Simulation summary

PBEsol ΔSCF on r²SCAN+rVV10 geometries run on surface-hydroxylated m-HfO₂(001) (7.6 OH_br/nm²), C atom (in C9H17N2Zr; bonded to H, 2 C and Zr; one of 5 alike) of the adsorbed product of the step O-H* + ZrCp(NMe2)3 → O-Zr(C5H5)(NMe2)2* + HNMe2, adsorption density 0.95 nm⁻² (remark: its lab check passed, but had no case like this; the product may have lower forms) finished: core-level C 1s binding energy (from the vacuum level of the adsorbate-free surface, calibrated to one measured line) = 289.82 eV